An added Al atom (bonded to 1 O at 1.79 Å and 4 N at 2.09 to 2.15 Å; 0.3 Å outside the electrode's outer plane) at Al on Ti's site (0.3 Å outside the electrode's outer plane) in a stack of amorphous Ta2O5 between TiN(001) electrodes with 5.2 more O per nm² was studied in r2SCAN meta-GGA (remark: one small model of the interface), where its ground-state Bader charge of Al equals 2.54 e.